Compound	Space group	Case	Theory	Remark	Result
a-InGaZnO (In:Ga:Zn = 1:4:1) with one O atom replaced by N	-	O site originally coordinated by two Ga at 1.83 and 1.87 Å and one In at 2.25 Å	DFT-r2SCAN	a learned potential made the glass; not checked against measurements, and a related check on crystals missed; one site in one model	transition level above valence band (+1/-1) 1.08 eV
quartz (silicon(IV) oxide)	P3₂21	Feᵢ defect, ground-state configuration in each charge state	DFT-r2SCAN	not checked against measurements	transition level above valence band (+2/+1) 2.61 eV; pressure coefficient of the transition level's height above the valence band (+2/+1) 42 meV/GPa; pressure coefficient of the transition level's depth below the conduction band (+2/+1) 51 meV/GPa
monoclinic hafnium(IV) oxide	-	Cuᵢ-Si_{Hf} pair, ground-state configuration in each charge state	DFT-HSE06	not checked against measurements	transition level above valence band (+3/+2) 0.66 eV; pressure coefficient of the transition level's height above the valence band (+3/+2) -16 meV/GPa; pressure coefficient of the transition level's depth below the conduction band (+3/+2) 17 meV/GPa
hexagonal lanthanum sesquioxide	-	Zr_{La} defect, total spin moment of 1 μB in the 0 charge state and 0 μB in the -1 charge state	HISS	this method missed its lab check	transition level above valence band (0/-1) 5.45 eV; transition level below conduction band (0/-1) 0.44 eV